NiSiTh(100) surface (I4_1md), film 8.1 angstroms in thickness by MS-PBEl → N(E) within ~0.2 eV of E_F 0.785 states/eV per atom
ordered Ta0.5Nb0.5W (P4/mmm) by PBEsol → N(E) within ~0.2 eV of E_F 0.685 states/eV per atom, Fermi-surface average of v_F 6.643 10⁵ m/s, G_VRH 81.78 GPa, Young's modulus E in the Hill approximation 221.9 GPa, C11 392.2 GPa, C12 189.5 GPa